DFT results

Crystal & Space group & Theory & Result \\
\hline
Mg4In7Sn & P-1 & r2SCAN & ε2 at 0.5 eV excluding the intraband (Drude) term 239; ε2 at 0.75 eV excluding the intraband (Drude) term 146; ε2 at 1 eV excluding the intraband (Drude) term 85; ε2 at 1.25 eV excluding the intraband (Drude) term 52; ε2 at 1.5 eV excluding the intraband (Drude) term 38; ε2 at 2 eV excluding the intraband (Drude) term 19 \\
rhombohedral PtNb₇ & R3̄m & r2SCAN & average Bader charge of Nb 0.24 e; average Bader charge of Pt -1.71 e \\
monoclinic LaC & C2/m & r²SCAN+rVV10 & bulk modulus B0 35 GPa \\
cubic NiScLiGe & F4̄3m & r2SCAN & me* 0.89 m_0 \\